DFT results

| Compound | Functional | Remark | Result |
|---|---|---|---|
| single Si adatom on clean GaAs(110) | transition-state theory on r2SCAN+rVV10 | this method missed its lab check on barriers; the adatom is metastable, as it's lower once it enters or rearranges the surface | rate per path of hopping in the second easiest direction (25 °C) 1.1e-05 s⁻¹; rate per path of hopping in the second easiest direction (100 °C) 0.038 s⁻¹; rate per path of hopping in the second easiest direction (250 °C) 420 s⁻¹; rate per path of hopping in the second easiest direction (400 °C) 74000 s⁻¹ |
| single Re adatom on clean AlN(10-10) | transition-state theory on HSE06//r2SCAN+rVV10 with r2SCAN+rVV10's prefactor | the same calculation in r2SCAN+rVV10 missed its lab check on barriers; assumes that the spin changes freely along the path; functionals disagree on its spin | rate per path of hopping in the second easiest direction (25 °C) 9.7e-09 s⁻¹; rate per path of hopping in the second easiest direction (100 °C) 0.00019 s⁻¹; rate per path of hopping in the second easiest direction (250 °C) 14 s⁻¹; rate per path of hopping in the second easiest direction (400 °C) 7400 s⁻¹ |
| a single O adatom on W(100) | transition-state theory on r2SCAN+rVV10 | this method missed its lab check on barriers; the slab's magnetism may be an artefact | rate per path of hopping in the second easiest direction (25 °C) 2.3 s⁻¹; rate per path of hopping in the second easiest direction (100 °C) 850 s⁻¹; rate per path of hopping in the second easiest direction (250 °C) 730000 s⁻¹; rate per path of hopping in the second easiest direction (400 °C) 3e+07 s⁻¹ |
| single F adatom on a bare wurtzite ZnO (10-10) slab | transition-state theory on r2SCAN+rVV10 | this method missed its lab check on barriers; may depend on the cell and k-mesh | rate per path of hopping in the second easiest direction (25 °C) 3.8e-17 s⁻¹; rate per path of hopping in the second easiest direction (100 °C) 2.8e-11 s⁻¹; rate per path of hopping in the second easiest direction (250 °C) 0.00014 s⁻¹; rate per path of hopping in the second easiest direction (400 °C) 0.74 s⁻¹ |
| single Mn adatom on clean GaN(10-10) | transition-state theory on HSE06//r2SCAN+rVV10 | the same calculation in r2SCAN+rVV10 missed its lab check on barriers; the adatom is metastable, as it's lower once it enters or rearranges the surface; the prefactor is assumed, and may be tenfold off | rate per path of hopping in the second easiest direction (25 °C) 1e-10 s⁻¹; rate per path of hopping in the second easiest direction (100 °C) 4.8e-06 s⁻¹; rate per path of hopping in the second easiest direction (250 °C) 1.1 s⁻¹; rate per path of hopping in the second easiest direction (400 °C) 1100 s⁻¹ |
| single Pd adatom on clean tetragonal W2N(001) (β-Mo2N structure) | transition-state theory on rev-vdW-DF2 | the same calculation in r2SCAN+rVV10 missed its lab check on barriers; the surface is metastable, as it has a lower form | rate per path of hopping in the second easiest direction (25 °C) 2.8e-12 s⁻¹; rate per path of hopping in the second easiest direction (100 °C) 2.1e-07 s⁻¹; rate per path of hopping in the second easiest direction (250 °C) 0.076 s⁻¹; rate per path of hopping in the second easiest direction (400 °C) 91 s⁻¹ |
| gold adatom on aluminum (110) | transition-state theory on r2SCAN+rVV10 | this method missed its lab check on barriers | rate per path of hopping in the second easiest direction (25 °C) 6.6e-06 s⁻¹; rate per path of hopping in the second easiest direction (100 °C) 0.023 s⁻¹; rate per path of hopping in the second easiest direction (250 °C) 240 s⁻¹; rate per path of hopping in the second easiest direction (400 °C) 42000 s⁻¹ |
| silver adatom on ruthenium (10-10) | transition-state theory on PBEsol | the same calculation in r2SCAN+rVV10 missed its lab check on barriers | rate per path of hopping in the second easiest direction (25 °C) 11 s⁻¹; rate per path of hopping in the second easiest direction (100 °C) 1900 s⁻¹; rate per path of hopping in the second easiest direction (250 °C) 720000 s⁻¹; rate per path of hopping in the second easiest direction (400 °C) 1.9e+07 s⁻¹ |
| a single Fe adatom on bare α-quartz SiO2(0001), closed by siloxane bridges | transition-state theory on PBEsol | the same calculation in r2SCAN+rVV10 missed its lab check on barriers; the prefactor is assumed, and may be tenfold off | rate per path of hopping in the second easiest direction (25 °C) 6.5e+10 s⁻¹; rate per path of hopping in the second easiest direction (100 °C) 2e+11 s⁻¹ |
| single Mg atom adsorbed on the H-passivated Ge(100)-2×1 surface with one H per dimer atom | transition-state theory on HSE06//r2SCAN+rVV10 with r2SCAN+rVV10's prefactor | the same calculation in r2SCAN+rVV10 missed its lab check on barriers; the prefactor is assumed, and may be tenfold off | rate per path of hopping in the second easiest direction (25 °C) 4.2e+10 s⁻¹; rate per path of hopping in the second easiest direction (100 °C) 1e+11 s⁻¹ |
| a single H adatom on bare NiSi(010), in the setting Pnma, whose b is the shortest axis | transition-state theory on r2SCAN+rVV10 | this method missed its lab check on barriers; probably depends on the cell's size; the thin slab distorts; the surface is metastable, as it has a lower form | rate per path of hopping in the second easiest direction (25 °C) 17 s⁻¹; rate per path of hopping in the second easiest direction (100 °C) 4200 s⁻¹; rate per path of hopping in the second easiest direction (250 °C) 2.3e+06 s⁻¹; rate per path of hopping in the second easiest direction (400 °C) 7.6e+07 s⁻¹ |
| a single Mn adatom on bare NiAl(110) | transition-state theory on RPBE with r2SCAN+rVV10's prefactor | the same calculation in r2SCAN+rVV10 missed its lab check on barriers | rate per path of hopping in the second easiest direction (25 °C) 42000 s⁻¹; rate per path of hopping in the second easiest direction (100 °C) 1.6e+06 s⁻¹; rate per path of hopping in the second easiest direction (250 °C) 9.6e+07 s⁻¹; rate per path of hopping in the second easiest direction (400 °C) 9.4e+08 s⁻¹ |
| copper adatom on molybdenum (211) | transition-state theory on RPBE with r2SCAN+rVV10's prefactor | the same calculation in r2SCAN+rVV10 missed its lab check on barriers | rate per path of hopping in the second easiest direction (25 °C) 0.020 s⁻¹; rate per path of hopping in the second easiest direction (100 °C) 14 s⁻¹; rate per path of hopping in the second easiest direction (250 °C) 24000 s⁻¹; rate per path of hopping in the second easiest direction (400 °C) 1.5e+06 s⁻¹ |